Calculated properties

AlMe2Cl adsorbed on GaN(0001), with OH on three in four of the top Ga atoms and H2O on the rest, intact molecule, surface coverage 0.95 nm^-2 by rev-vdW-DF2//r2SCAN+rVV10 (remark: not checked against measurements; the slab has an unscreened polarization field; the surface is metastable, as it has a lower form) -> adsorption energy with respect to 1/2 (AlMe2Cl)2(g) -0.85 eV
AlMe2Cl adsorbed on bare tetragonal SrTiO3(001), SrO-ended, coverage 0.83 per nm², intact by rev-vdW-DF2//r2SCAN+rVV10 (remark: not checked against measurements; the real surface's reconstruction is left out) -> adsorption energy with respect to 1/2 (AlMe2Cl)2(g) -2.63 eV
AlMe3 adsorbed on bare monoclinic HfO2(001), intact molecule, surface coverage 0.95 nm^-2 by r2SCAN+rVV10 (remark: not checked against measurements; the surface is metastable, as it has a lower form; at best metastable, as a reacted form is lower in r2SCAN+rVV10) -> adsorption energy referenced to ½ (AlMe3)2 -1.86 eV
trimethylaluminum on Si(100)(2×1) with each dimer atom capped by one Cl, intact molecule, surface coverage 0.85 nm^-2 by rev-vdW-DF2//r2SCAN+rVV10 (remark: not checked against measurements; at best metastable, as a reacted form is lower in r2SCAN+rVV10) -> adsorption energy referenced to ½ (AlMe3)2 0.10 eV
H-terminated AlN(0001)-(2×2) with N adatoms, reaction GaH(g) → GaH* (adsorption of a growth species), 1.00 nm² slab cell by rev-vdW-DF2//r2SCAN+rVV10 (remark: not checked against measurements; a bond of the slab itself opens) -> ΔE$_{ads}$ (negative when energetically favorable) -1.67 eV
atomic oxygen on Ru(0001), 1.7 O/nm², most stable site by RPBE on rescaled rev-vdW-DF2 geometries (remark: the same calculation in rev-vdW-DF2 missed its lab check on pure metals) -> adsorption energy E$_{ad}$ of oxygen with μ_O = E(H$_2$O) − E(H$_2$) (gas-phase molecules, E$_{ad}$ < 0 exothermic) -0.24 eV
atomic boron on Mo(110), 1.8 B/nm², most stable site by r2SCAN+rVV10 on rescaled rev-vdW-DF2 geometries (remark: the same calculation in rev-vdW-DF2 missed its lab check on pure metals) -> E$_{ad}$ of B with μ_B = E(BH$_3$) − (3/2) E(H$_2$) (gas-phase molecules, negative if exothermic) -0.99 eV
atomic O on the Si-terminated MnP-type RhSi(011) surface, axes b < a < c, 1.3 O atoms/nm², most stable site by r2SCAN+rVV10 on rescaled rev-vdW-DF2 geometries (remark: the same calculation in rev-vdW-DF2 missed its lab check on pure metals) -> adsorption energy E$_{ad}$ of oxygen with μ_O = E(H$_2$O) − E(H$_2$) (gas-phase molecules, E$_{ad}$ < 0 exothermic) 0.12 eV
AlCl3 adsorbed on an amorphous Si3N4 surface carrying 4.3 F and 4.3 NH per nm², coverage 0.86 per nm², intact by RPBE-D3//r2SCAN+rVV10 (remark: not checked against measurements; one small patch, and a learned potential made the glass; the surface is metastable, as it has a lower form) -> adsorption energy referenced to half a gas-phase Al$_2$Cl$_6$ molecule -0.99 eV
AlMe3 adsorbed on fluorinated hexagonal La2O3(0001), with 15.0 F per nm², intact molecule, surface coverage 0.83 nm^-2 by HSE06-D3//r2SCAN+rVV10 (remark: not checked against measurements; one of several forms of this termination; the surface is metastable, as it has a lower form) -> adsorption energy referenced to ½ (AlMe3)2 -0.99 eV
atomic F on the Si-terminated C54-TiSi2(111) surface, axes a < b < c, 1.5 F atoms/nm², most stable site by rev-vdW-DF2 (remark: this method missed its lab check on pure metals; the clean surface is partly reconstructed) -> adsorption energy (F taken from gaseous HF minus ½ H2, negative if exothermic) -1.17 eV
one He atom on free-standing pristine hexagonal bilayer SiO2 by RPBE-D3(0) on r2SCAN+rVV10 geometries (remark: r2SCAN+rVV10 missed its lab check on the few such cases measured) -> E(physisorbed system) − E(clean surface) − E(free adsorbate) -0.036 eV, energy change from the free gas to the well inside the opening -0.039 eV
AlMe2Cl adsorbed on diamond(111), with one H on each top C atom, intact molecule, surface coverage 1.14 nm^-2 by rev-vdW-DF2//r2SCAN+rVV10 (remark: not checked against measurements) -> adsorption energy with respect to 1/2 (AlMe2Cl)2(g) 0.24 eV
AlMe3 adsorbed on a free monolayer of h-BN, coverage 0.74 per nm², intact by r2SCAN+rVV10 in VASP (remark: not checked against measurements) -> adsorption energy referenced to ½ (AlMe3)2 -0.03 eV
atomic Cl adsorbate on the IrAl (110) facet terminated by both Al and Ir, 2.0 Cl/nm², most stable site by RPBE on rescaled rev-vdW-DF2 geometries (remark: the same calculation in rev-vdW-DF2 missed its lab check on pure metals) -> adsorption energy (Cl taken from gaseous HCl minus ½ H2, negative if exothermic) -0.53 eV
AlCl3 adsorbed on a free monolayer of MoS2, coverage 0.72 per nm², intact by HSE06-D3//r2SCAN+rVV10 (remark: not checked against measurements) -> adsorption energy referenced to half a gas-phase Al$_2$Cl$_6$ molecule -0.38 eV